Relaxed structures from a DFT study of a recoiling F atom in AlF3; α-AlF3 structure, bonded to 2 Al, 176-atom cell at 0 K, 78° from pointing at a bonded neighbour, on a line that passes 0.2 Å from the F atom 3.4 Å ahead

They can include metastable forms, forms that only their symmetry keeps from distorting, and reference structures, such as a clean host or a free molecule. Many lattices were held, and may come from another functional. Learned potentials proposed many of the starting structures, and made any amorphous part.

A supercell after a recoil (44 Al and 132 F atoms), relaxed in r2SCAN:
176
Lattice="-7.2661 9.7886 4.1584 -4.8441 -11.1869 4.1584 2.422 4.1951 12.4751" pbc="T T T"
F -1.057 -1.178 1.002
Al -2.494 -1.464 2.055
F -1.489 -2.539 3.088
F -3.912 -1.773 3.126
F -2.035 -0.064 3.103
F -3.909 1.647 3.111
F -1.445 2.401 3.091
F -4.443 4.111 3.102
Al -2.472 1.341 4.141
Al -4.922 -2.853 4.156
Al -5.064 5.402 4.248
F -6.871 5.395 4.753
F -5.385 -9.916 5.141
F -3.493 -8.186 5.086
F -5.887 -7.411 5.196
F -2.962 -5.675 5.227
F -5.935 -3.927 5.195
F -3.502 -3.185 5.222
F -0.513 -1.459 5.178
F -5.342 -1.447 5.2
F -3.46 0.279 5.206
F -5.897 1.031 5.2
F -1.037 1.016 5.182
F -7.752 2.785 5.167
F -2.845 2.771 5.161
F -3.419 5.258 5.195
F -5.219 6.958 5.201
F -5.415 3.957 5.383
Al -4.887 -8.561 6.142
Al -7.225 4.224 6.109
Al -2.471 -4.252 6.212
Al -0.063 -0.069 6.228
Al -4.901 -0.037 6.231
Al -2.503 4.171 6.225
Al -4.882 8.337 6.228
Al -7.367 -4.265 6.267
F -4.336 -7.177 7.18
F -1.442 3.09 7.197
F -6.242 -5.296 7.319
F -3.918 -4.572 7.335
F -6.86 -2.85 7.279
F -2.06 -2.86 7.284
F -8.755 -1.142 7.27
F -3.922 -1.144 7.279
F -6.321 -0.377 7.292
F -1.498 -0.37 7.282
F -9.285 1.327 7.262
F -4.45 1.345 7.281
F 0.39 1.337 7.261
F -6.359 3.045 7.329
F -6.823 5.552 7.266
F -1.999 5.561 7.274
F -3.885 7.268 7.293
F -6.326 8.04 7.263
F -8.676 -4.617 7.357
F -8.611 3.768 7.419
F -3.838 3.828 7.357
Al -4.81 -5.862 8.143
Al -7.326 -1.454 8.301
Al -2.491 -1.447 8.31
Al -9.709 2.746 8.289
Al -0.071 2.736 8.297
Al -4.93 2.756 8.303
Al -7.316 6.934 8.281
Al -2.474 6.931 8.321
F -3.511 -5.91 9.347
F -10.728 -1.778 9.331
F -1.125 1.666 9.271
F -0.533 4.148 9.322
F -8.321 5.862 9.337
F -5.886 6.638 9.344
F -5.836 -6.584 9.364
F -3.528 -2.588 9.354
F -8.269 -2.505 9.382
F -5.845 -1.859 9.351
F -1.09 -1.772 9.373
F -7.715 -0.078 9.378
F -2.985 -0.085 9.387
F -5.891 1.659 9.379
F -8.363 2.378 9.43
F -3.517 2.416 9.378
F 1.288 2.394 9.407
F -5.352 4.152 9.366
F -3.451 5.863 9.37
F -5.889 10.049 9.356
Al -7.314 1.346 10.41
Al -2.501 1.366 10.384
Al -4.908 5.545 10.385
Al -0.066 5.523 10.381
Al -4.823 -2.629 10.557
F -1.447 0.307 11.342
F -3.882 -7.367 11.441
F -2.063 -5.619 11.407
F -3.956 -3.935 11.369
F -6.285 -3.188 11.359
F -1.539 -3.162 11.428
F -9.276 -1.463 11.444
F -11.156 0.187 11.371
F -6.304 0.261 11.441
F -2.027 2.772 11.407
F 0.927 4.416 11.388
F -8.763 4.46 11.42
F -3.929 4.458 11.437
F -6.353 5.248 11.42
F -1.504 5.237 11.411
F -4.466 6.934 11.428
F -6.352 8.623 11.417
F -3.922 9.406 11.418
F -4.342 -1.331 11.541
F -8.737 1.009 11.46
F -3.891 1.087 11.512
F -6.869 2.749 11.454
Al -2.495 -4.245 12.484
Al -9.748 -0.068 12.471
Al -0.117 -0.069 12.503
Al -7.321 4.167 12.466
Al -2.485 4.15 12.466
Al -4.917 8.324 12.469
Al -4.922 0.06 12.561
F -1.348 -1.132 13.303
F -3.484 -5.351 13.48
F -5.87 -4.538 13.496
F -3.039 -2.875 13.518
F -7.732 -2.832 13.486
F -5.916 -1.113 13.496
F -8.331 -0.356 13.535
F -10.23 1.375 13.468
F -5.438 1.43 13.54
F -0.599 1.393 13.459
F -8.346 3.093 13.479
F -3.477 3.06 13.509
F -5.901 3.884 13.531
F -1.05 3.855 13.51
F -2.938 5.537 13.507
F -7.797 5.556 13.507
F -5.915 7.246 13.514
F -1.052 7.216 13.495
F -3.477 8.003 13.486
F -5.409 9.718 13.474
F -3.59 -0.287 13.667
Al -9.749 2.755 14.536
Al -4.89 11.088 14.52
Al -2.528 -1.45 14.557
Al -7.33 -1.442 14.562
Al -4.902 2.802 14.572
Al -7.338 6.94 14.568
Al -2.486 6.937 14.552
F -3.644 10.077 15.218
F -1.426 -2.497 15.513
F -8.718 1.701 15.508
F -4.458 -4.271 15.582
F -6.328 -2.523 15.592
F -3.9 -1.798 15.64
F -2.038 -0.057 15.598
F -6.858 -0.03 15.565
F -3.926 1.682 15.591
F -6.321 2.481 15.624
F -4.438 4.177 15.597
F -6.362 5.845 15.602
F -3.933 6.628 15.564
F -6.902 8.318 15.62
F -4.431 12.491 15.556
F -6.232 10.72 15.681
Al -4.91 -2.88 16.643
Al -7.327 1.369 16.606
Al -4.903 5.573 16.64
Al -4.898 13.862 16.584
F -8.432 0.33 17.498
F -7.776 2.766 17.649
F -5.318 -1.494 17.711
F -5.946 1 17.697
F -5.893 4.473 17.668
F -8.332 5.245 17.673
F -6.434 9.235 18.034
Al -7.325 4.146 18.702
F -8.765 3.801 19.724
